DFT results

[r²SCAN] gallium monoarsenide (GaAs), Ti_Ga, zero net charge, N↑ − N↓ = 1: distance from Ti to As (the 4 nearest As) = 2.51 Å, stretching force constant between Ti and As (the 4 nearest As) = 7.0 eV/Å²